WC gives Rh4InSn6 (space group #121) (remark: doubtful: it includes the strain energy of another functional's geometry) an enthalpy of formation of -0.37 eV per atom. PET-OMat-S (machine-learned potential) predicts that the (110) surface of YScCu (space group I4mm) (14.1 Å film) has a surface energy σ of 0.88 J/m². LDA gives the (100) surface of YRh2B2C (space group #139) (5.6 Å slab) a DOS within ~0.2 eV of EF of 0.400 states/eV per atom. HSE06 gives Mo3GeSi5 (space group #44) a DOS within ~0.2 eV of EF of 0.053 states/eV per atom. HISS+SOC gives Sr8N4O (space group #216) a calculated smallest direct gap of 1.129 eV and a hole conductivity effective mass (directional harmonic mean) of 0.772 m_e. r2SCAN+rVV10 predicts that CaMnGe2O7 (space group #5) has a largest local magnetic moment (spin contribution) of 2.607 μB. PBEsol gives CaCo2N2 (space group I4/mcm) (remark: doubtful: the cell is unstable against strain in DFT) a second-order elastic constant C11 of 134.2 GPa, a second-order elastic constant C12 of 493.9 GPa, a second-order elastic constant C13 of 26.82 GPa, a second-order elastic constant C33 of 82.91 GPa and a second-order elastic constant C44 of -2.09 GPa. r2SCAN predicts that the point defect Y_Sr in SrAg5 (space group #216) (substituted fraction x = 1/4) has a substitutional energy of -0.04 eV. PBEsol+D3 gives Ba2Bi3SbO8 (space group #8) (remark: doubtful: it includes the strain energy of another functional's geometry) an enthalpy of formation of -1.79 eV per atom. PBEsol gives the neutral point defect V_B (site 1 of 2) in InB4Sb5 (space group #8) (periodic cell with 30 atoms) an average outward relaxation of the first-neighbor shell around the defect of -0.106 Å and a largest atomic shift in the host crystal of 0.397 Å. r2SCAN predicts that the point defect Nb_W in Sc2WRh9 (space group #123) (substituted fraction x = 1/4) has a lattice constant a of 3.873 Å, a cell parameter along the c axis of 11.67 Å, a ⟨d⟩ from the doped site to its 12 NNs of 2.719 Å and a relative variation of the volume per atom of 0.214 %. MACE-MPA-0 (machine-learned potential) predicts that a neutral Ag-on-Rh antisite in Rh2AgZn3 (space group P4/mmm) (24-atom cell, from the pure elements) has a formation energy E_f of 0.69 eV. EV93 predicts that the (101) surface of Pd3ZnIn2 (space group #123) (12.0 Å slab) has a work function φ of 3.71 eV. BEEF-vdW gives a neutral Te vacancy (site 2 of 2) in Bi3Te2Se (space group P-3m1) (36-atom cell, from the pure elements) (remark: doubtful: it includes the strain energy of another functional's geometry) a formation energy E_f of 1.40 eV. HSE06 predicts that La4AsTe3 (space group #139) has a DOS within ~0.4 eV of EF of 0.429 states/eV per atom, a G_Hill of 30.61 GPa, a Hill-averaged Young's modulus of 78.72 GPa, a second-order elastic constant C11 of 155.1 GPa, a second-order elastic constant C12 of 17.04 GPa and a second-order elastic constant C13 of 15.63 GPa. r2SCAN gives the neutral point defect V_Cu in Ni2CuAl3 (space group #11) (24 atoms per supercell, pure elements as reference) a formation energy E_f of 0.34 eV. HSE06 gives the (010) surface of Hf2TiCrC4 (space group C2/m) (6.3 Å film) a calculated VBM–CBM gap of 0.00 eV. r2SCAN predicts that the point defect Al_Nb in Nb2O5 (space group #2) (substituted fraction x = 1/8) has a lattice constant a of 3.794 Å, a length of lattice vector b of 3.944 Å, a cell parameter along the c axis of 6.674 Å, a ⟨d⟩ from the doped site to its 6 NNs of 1.896 Å and a relative variation of the volume per atom of -2.481 %. r2SCAN+SOC predicts that the neutral point defect Sn_Se (site 4 of 4) in Pb7SnSe8 (space group #2) (32 atoms per supercell, pure elements as reference) (remark: doubtful: it includes the strain energy of another functional's geometry) has a formation energy E_f of 2.41 eV. PBEsol gives a neutral Ni-on-Fe antisite (next to 4 Co and 4 Ni) in Fe4Co3Ni (space group Pmmm) (32-atom cell) an average outward relaxation of the first-neighbor shell around the defect of 0.058 Å and a largest atomic shift in the host crystal of 0.088 Å. PBEsol+DMFT gives the (10-10) surface of V4In2CN (space group #164) (10.3 Å slab) a largest long-lived d-shell local moment in the paramagnetic state of 0.823 μB, a highest instantaneous on-site magnetic moment of the d electrons of 2.060 μB and a quasiparticle mass enhancement of 1.471. vdW-DF-C09 gives the neutral point defect V_Te in SrAl2Te4 (space group #97) (28 atoms per supercell, pure elements as reference) (remark: doubtful: it includes the strain energy of another functional's geometry) a formation energy E_f of 2.60 eV. HSE06 predicts that the (11-20) surface of ordered Mg0.5Hg0.5Te (space group #156) (4.6 Å slab) has a calculated VBM–CBM gap of 2.92 eV. HSE06 predicts that the point defect Pb_Ga in AgZnGaTe3 (space group #8) (16.7% Pb doping) has a calculated maximum bandgap in the neighbourhood of the Fermi energy of 0.581 eV and a calculated energy of the lowest unoccupied state relative to the highest occupied state of 0.000 eV.